DFT results

r²SCAN predicts that the (10-1) surface of monoclinic Cs2RbFe(CN)6 in P21/c, no. 14 (outermost layer N, subsurface C, N and N) has a surface energy of 0.21 J/m2.

r²SCAN+rVV10 with HSE06 band edges gives Sn on Na's site in K3Na2SnP3 in Cmce (site 8d at 0.24 0 0) a transition level above valence band (+3/+2) of 0.40 eV, a transition level below conduction band (+3/+2) of 1.42 eV, a transition level above valence band (+2/+1) of 0.67 eV, a transition level below conduction band (+2/+1) of 1.15 eV, a transition level above valence band (+1/0) of 1.62 eV and a transition level below conduction band (+1/0) of 0.21 eV.

r²SCAN gives the (111) surface of cubic Mg3MnNi2 in Fd-3m, no. 227 (outermost layer half a layer of Mn, subsurface 3 Mg) an outer atoms move out from slab middle (Mn) of 0.01 Å.

r²SCAN+rVV10 gives rhombohedral Y2GeBr2 in R-3m, no. 166 a nearest neighbours (Y–Ge) of 2.86 Å and a nearest neighbours (Y–Br) of 2.95 Å.

r²SCAN gives the (010) surface of orthorhombic Y3Co2 in Pnnm, no. 58 (outermost layer Y, subsurface Co, Y, Y and Co) a surface energy of 1.42 J/m2.

r²SCAN gives a neutral Cu vacancy in YCuIn in P-62m (site 1a at 0 0 0, Cu-rich) a unrelaxed formation energy of 0.77 eV and a change of net moment of 0.0 μB.

r²SCAN predicts that the (110) surface of tetragonal Zr5Ni4Al in P4/m, no. 83 (outermost layer ZrAl, subsurface Zr) has a work function of 3.87 eV.

r²SCAN with HSE06 band edges predicts that N on Sn's site in Sr2Sn in Pnma has a zero phonon line (hole capture at charge 0) of 0.34 eV, a relaxation energy (hole capture at charge 0) of 0.21 eV, a mean phonon energy (hole capture at charge 0) of 24 meV, a lower bound on the Huang Rhys factor (hole capture at charge 0) of 8.5 and a classical barrier to nonradiative capture (hole capture at charge 0) of 0.02 eV.

r²SCAN+rVV10 with HSE06 band edges predicts that Fe on Al's site in SrAl2Se4 in Cccm has a transition level above valence band (+1/0) of 0.28 eV, a transition level below conduction band (+1/0) of 3.82 eV, a transition level above valence band (0/-1) of 2.05 eV, a transition level below conduction band (0/-1) of 2.04 eV, a transition level above valence band (-1/-2) of 3.65 eV and a transition level below conduction band (-1/-2) of 0.45 eV.

r²SCAN gives the (103) surface of tetragonal NdPd2Si2 in I4/mmm, no. 139 (outermost layer Pd, subsurface Si) a surface energy of 1.30 J/m2.

HSE06 predicts that a N-on-S substitution in tetragonal GeS2 (germanium(IV) sulfide) in I-42d, no. 122 has a transition level above valence band (0/-1) of 1.25 eV and a transition level below conduction band (0/-1) of 2.45 eV.

r²SCAN predicts that a randomly mixed alloy of Ba0.257Ca0.743F2 in Fm-3m, no. 225 has a mean nearest neighbour distances (Ba–F) of 2.60 Å and a mean nearest neighbour distances (Ca–F) of 2.40 Å.

HSE06 predicts that a La-on-Sr substitution in monoclinic Sr2TiO(PO4)2 in Cc, no. 9 (site 4a at 0 0.38 0.5) (remark: further charges may be stable) has a transition level above valence band (+1/0) of 3.64 eV and a transition level below conduction band (+1/0) of 0.89 eV.

HSE06 predicts that a Sb monovacancy in cubic ordered In0.25Al0.75Sb in P-43m, no. 215 (remark: further charges may be stable) has a transition level above valence band (+3/+1) of 0.05 eV, a transition level below conduction band (+3/+1) of 1.45 eV, a transition level above valence band (+1/-1) of 0.76 eV, a transition level below conduction band (+1/-1) of 0.75 eV, a transition level above valence band (-1/-3) of 1.48 eV and a transition level below conduction band (-1/-3) of 0.02 eV.

HSE06 predicts that S vacancy in Ag2ZnSnS4 in I-4 (remark: further charges may be stable) has a transition level above valence band (+2/0) of 0.36 eV and a transition level below conduction band (+2/0) of 1.28 eV.

r²SCAN+rVV10 with HSE06 band edges gives a Mg monovacancy in tetragonal ordered Mg0.5Hg0.5SnAs2 in I-4, no. 82 (in the growth that favours it most) (remark: further charges may be stable) a formation energy with Fermi level at valence band top (charge +1) of 1.61 eV, a formation energy with Fermi level at valence band top (charge 0) of 1.80 eV and a formation energy with Fermi level at valence band top (charge -2) of 2.20 eV.

r²SCAN predicts that the (01-12) surface of rhombohedral CaMg2Ag2Sn2 in R-3m, no. 166 (outermost layer half a layer of Ca, subsurface Ag) has a surface energy of 0.88 J/m2.

HSE06 gives the (110) surface of HgBeS2 in Pna21 (ending in HgS over HgS, from the bulk band edges) an electron affinity of 3.78 eV.

r²SCAN+rVV10 gives the (101) surface of orthorhombic Cs2MoS4 (cesium tetrathiomolybdate) in Pnma, no. 62 (outermost layer 2 S, subsurface Cs) a surface energy of 0.27 J/m2.

r²SCAN+U predicts that the (001) surface of CoTa2O6 in P42/mnm (ending in half a plane of CoO2 over TaO2, from the bulk band edges) has an electron affinity of 3.59 eV.

r²SCAN+rVV10 predicts that a randomly mixed alloy of In0.933Ru0.067Sb in F-43m, no. 216 has a mean nearest neighbour distances (In–Sb) of 2.83 Å and a mean nearest neighbour distances (Ru–Sb) of 2.54 Å.

HSE06 gives an In-on-Ga substitution neighboring a Sn-on-Ga substitution in GaN (gallium(III) nitride) a binding energy (positive if they attract) (Fermi level at the valence band's top) of -0.03 eV, a binding energy (positive if they attract) (Fermi level at mid-gap) of -0.03 eV, a binding energy (positive if they attract) (Fermi level at the conduction band's bottom) of -0.03 eV and a binding energy (positive if they attract) (between neutral defects) of -0.03 eV.

r²SCAN gives the (001) surface of orthorhombic CaAg2 in Imma, no. 74 (outermost layer 2 Ag, subsurface Ca) an outer atoms move out from slab middle (Ag) of -0.02 Å.

HSE06 gives the (001) surface of tetragonal YCuOTe in P4/nmm, no. 129 (outermost layer half a layer of Cu, subsurface Te, from the bulk band edges) an ionization energy of 5.14 eV.